We ran HSE06+D3(BJ) on a sheet of Mo3S2Se4 (Cm) (1 layer) and found that its theoretical E_g (direct) is 1.992 eV and its direction-averaged hole mass m_h (harmonic mean) is 0.532 mₑ.
We ran rev-vdW-DF2 on the (100) surface of ZrPd2Zn2 (P4/mbm) (11.0 Å film) and found that its E_vac − E_F is 4.71 eV.
When Co2Al3 (R-3m) is calculated with EAM (force field) (remark: doubtful: it relaxed to a cell whose proportions differ from the given one's by over 8%), the average volume per atom is 14.2 Å^3/atom.
We ran r2SCAN+SOC on a neutral Pd vacancy in RhPd2Cu5 (I4/mmm) (32-atom cell) and found that its average DOS within approximately ±0.4 eV of the Fermi level is 0.864 states/eV per atom.
When Au_Ag (next to 5 Ag and 7 Pt) in Pt7Ag5 (P2/m) (1 in 10) is calculated with r2SCAN+D3(BJ), the average DOS within approximately ±0.4 eV of the Fermi level is 0.773 states/eV per atom.
We ran DFT (PBEsol) on Ni_Cu in SrYCuSeTe2 (Cmcm) (1 in 6) (remark: doubtful) and found that its energy of substitution is 0.49 eV.
We ran HISS on NbCuAl (100) (I4mm) (4.3 Å film) (remark: doubtful: it includes the strain energy of another functional's geometry) and found that its surface energy per unit area is 2.26 J/m^2.
When Ag2CdGeSe3Te (010) (Cm) (4.2 Å film) is calculated with GAM, the electron affinity is 3.71 eV.
We ran r2SCAN meta-GGA on Ni2B (I4/mcm) and found that its average DOS within approximately ±0.4 eV of the Fermi level is 0.611 states/eV per atom.
When neutral V_Ta (site 1 of 2) in TaTe3 (P21/m) (32-atom cell, Ta-rich) is calculated with r2SCAN+D3(BJ)-ATM (remark: doubtful: it includes the strain energy of another functional's geometry), the formation energy is 2.63 eV.
We ran DFT (PBEsol) on neutral V_O (site 2 of 3) in BaPtAs2O8 (C2/m) (36-atom cell, from the pure elements) and found that its formation energy is 1.91 eV.
We ran HISS on K_Sr (5-fold site) in Sr3Sn2O7 (Cmcm) (1 in 12) and found that its theoretical widest band gap in the vicinity of the Fermi level is 4.204 eV, its theoretical E_LUMO − E_HOMO is 0.558 eV, its total spin moment m_s of the cell is 1 Bohr magnetons and its largest atomic spin magnetic moment is 0.674 Bohr magnetons.
We ran r2SCAN+rVV10 on MgRuCoGe (110) (F-43m) (14.6 Å film) and found that its theoretical VBM–CBM gap is 0.00 eV.
We ran r2SCAN meta-GGA on the (010) surface of CsRbPb2Bi2 (Imm2) (10.5 Å film) and found that its electron affinity is 2.99 eV.
We ran PBEsol+D3 on the (100) surface of MgZnO2 (Pna21) (14.1 Å film) and found that its electron affinity is 3.49 eV.
When Mn_Ge (6-fold site) in Ge3N4 (germanium nitride) (I41/amd) (1 in 12) is calculated with optPBE-vdW, the total spin moment m_s of the cell is 2.999 Bohr magnetons and the largest atomic spin magnetic moment is 2.772 Bohr magnetons.
We ran DFT-LDA on SrTcO3 (C2/m) and found that its theoretical E_g (direct) is 0.336 eV.
When neutral V_Ga (site 2 of 3) in Ga3Al4As6Sb (Imm2) (28-atom cell) is calculated with vdW-DF-cx (remark: doubtful), the total spin moment m_s of the cell is 0.002 Bohr magnetons and the largest atomic spin magnetic moment is 0.000 Bohr magnetons.
We ran HISS on Sr2AsCl (10-10) (R-3m) (7.7 Å film) (remark: doubtful: it includes the strain energy of another functional's geometry) and found that its surface energy per unit area is 0.77 J/m^2.
When Fe2Pt3Ni (110) (P4/mmm) (7.6 Å film) is calculated with HSE06 hybrid DFT, the E_vac − E_F is 4.71 eV.
We ran r2SCAN meta-GGA on Fe3CoNi2Ge3 (Amm2) and found that its ΔH_f is -0.05 eV atom⁻¹.
When the (110) surface of LaCoPdSb2 (P4/nmm) (9.0 Å film) is calculated with vdW-DF2, the E_vac − E_F is 3.99 eV.
When the (10-10) surface of hexagonal BaBr2 (P-62m) (14.6 Å film) is calculated with r2SCAN meta-GGA, the mean distance to the closest neighbouring atom is 3.243 Å, the z_max − z_min of the slab's atomic positions is 13.50 Å and the shortest interatomic distance d_min is 3.128 Å.
When the (100) surface of Ti6CoCu (I4/mmm) (4.2 Å film) is calculated with N12 (remark: doubtful: it includes the strain energy of another functional's geometry), the surface energy per unit area is 1.92 J/m^2.